| Crystal | Symmetry | System | Functional | Remark | Result |
|---|---|---|---|---|---|
| ordered Zr₀.₃₇₅Ti₀.₆₂₅Si | Pmm2 | 2 GPa | DFT (LDA) | - | D(E) averaged from about 0.4 eV below to about 0.4 eV above E_F 0.590 states/eV per atom |
| CdCoO₂ | P-4m2 | +1% [110] uniaxial strain, lateral dimensions fixed | DFT-PBE | doubtful | D(E) averaged from about 0.4 eV below to about 0.4 eV above E_F 0.336 states/eV per atom |
| Co₄Fe₂MnNi₅ | Pmmm | - | r2SCAN+rVV10 | - | D(E) averaged from about 0.4 eV below to about 0.4 eV above E_F 0.681 states/eV per atom; spin polarization P close to the Fermi level -54.71 %; largest atomic spin magnetic moment 3.384 Bohr magnetons |
| CuCr2S4 | Fd-3m | - | DFT-PBEsol | - | D(E) averaged from about 0.4 eV below to about 0.4 eV above E_F 0.386 states/eV per atom; spin polarization P close to the Fermi level 81.28 %; largest atomic spin magnetic moment 2.600 Bohr magnetons |
| Al₂AsBr | Cm | - | PBE+D3(BJ) | doubtful | D(E) averaged from about 0.4 eV below to about 0.4 eV above E_F 0.149 states/eV per atom |
| NbMo3S8 | P-6m2 | - | rSCAN | doubtful | D(E) averaged from about 0.4 eV below to about 0.4 eV above E_F 0.181 states/eV per atom |
| C₅Ge₂Si₅ | P3m1 | 2 GPa | rev-vdW-DF2 | - | D(E) averaged from about 0.4 eV below to about 0.4 eV above E_F 0.209 states/eV per atom |
| LaNi2Zn | P63/mmc | - | DFT-PBEsol | - | D(E) averaged from about 0.4 eV below to about 0.4 eV above E_F 0.654 states/eV per atom |